{"formula": "otherwise H-terminated Ge(110)", "case": "reaction SiH2Cl* → SiH* + HCl(g) (elimination from an adsorbed fragment; the group's Cl leaves with one of its own H atoms) at two bonded surface atoms (Ge-SiH2Cl and Ge-H), cell cross-section 1.36 nm² parallel to the surface", "xc": "HSE06-D3(BJ)//r2SCAN+rVV10", "remark": "not checked against measurements", "ΔE to the non-interacting products (reaction energy) [eV]": 2.79, "reaction energy to the adsorbed products, before desorption [eV]": 2.46, "E_des (product) [eV]": 0.33}
{"formula": "decomposition of surface-bound SiO to O* and Si* on Si-terminated Mo₃Si (110)", "xc": "optB88-vdW//rev-vdW-DF2", "remark": "not checked against measurements", "ΔE of reaction with adsorbates at infinite separation [eV]": 0.15}
{"formula": "clean GaN (101̄0)", "case": "reaction Sc (adatom) + Ga (top layer) → Sc (top layer) + Ga (adatom) (an adatom's exchange into the top layer), cell cross-section 1.32 nm² parallel to the surface", "xc": "rev-vdW-DF2//r2SCAN+rVV10", "remark": "not checked against measurements", "reaction energy [eV]": -1.56, "reaction energy to the product at the most stable site found [eV]": -1.63}
{"formula": "SiICH₂CHCH₂* decomposition to CH₂CHCH₂* + SiI* on an Si-terminated IrSi(011) slab with axes labelled so that b < a < c", "xc": "optB88-vdW//rev-vdW-DF2", "remark": "not checked against measurements; an adsorbate has partly split", "ΔE of reaction with adsorbates at infinite separation [eV]": 0.18}
{"formula": "ligand dissociation step on Cu(111) (SiH₂OC(CF₃)(CHC(CF₃)(O))* → hfac* + SiH₂*)", "case": "hfac: hexafluoroacetylacetonate", "xc": "r2SCAN+rVV10//rev-vdW-DF2", "remark": "not checked against measurements", "ΔE of reaction with adsorbates at infinite separation [eV]": 0.39}
{"formula": "Si(111), with one H on each top Si atom", "case": "etch step (*Si)GeBr3 → *SiBr + GeBr2(g) (GeBr2 leaving), 1.15 nm² cell", "xc": "rev-vdW-DF2//r2SCAN+rVV10", "remark": "r2SCAN+rVV10 missed its lab check on desorption", "reaction energy with the separated products as the final state [eV]": 0.51, "reaction energy of the product desorption step [eV]": 0.34}
{"formula": "clean (110) facet of W", "case": "reaction HexSH → C6H13S* + H* (by C-H scission; HexSH = hexanethiol), cell footprint 1.13 nm²", "xc": "rev-vdW-DF2//r2SCAN+rVV10", "remark": "not checked against measurements", "reaction energy from the separated reactants to the adsorbed products, with the surface annealed [eV]": -2.47}
{"formula": "AlN(0001) with 0.75 ML NH₂ + 0.25 ML NH₃ on the surface Al atoms", "case": "reaction N-H* + Hf(MeCp)2Me(OMe) → N-Hf(MeCp)2Me* + MeOH (with that N pulled off the surface, so that the unit has no bond to the surface; Hf(MeCp)2Me(OMe) = methoxo(methyl)bis(methylcyclopentadienyl)hafnium), cell footprint 1.00 nm²", "xc": "ωB97M-V//r2SCAN+rVV10", "remark": "not checked against measurements; a product has no bond to the surface, and might desorb; the polar slab has an unscreened field", "reaction energy before product desorption, relative to the separated reactants [eV]": 1.04, "energy of the separated products relative to the separated reactants [eV]": 1.56, "byproduct desorption energy, E_des [eV]": 0.53}